Simulation summary

Within GGA-PBEsol, Lu$_{4}$AsP$_{3}$ (space group #221) (remark: without LO-TO splitting) is found to have a highest phonon wavenumber at q = 0 (without LO–TO splitting) of 287 cm⁻¹.
ScPt2Hg (space group P4/mmm) was studied in PET-MAD-S 1.6 (machine-learned potential) (remark: without LO-TO splitting), where its highest phonon wavenumber at q = 0 (without LO–TO splitting) equals 209 cm⁻¹.
Within MACE-MPA-0 (machine-learned potential), Ir6Pt (space group C2/m) (remark: without LO-TO splitting) is found to have a highest phonon wavenumber at q = 0 (without LO–TO splitting) of 166 cm⁻¹.
Within HSE, FeIr4Cd3 (space group P4/mmm) (remark: without LO-TO splitting) is found to have a highest phonon wavenumber at q = 0 (without LO–TO splitting) of 233 cm⁻¹.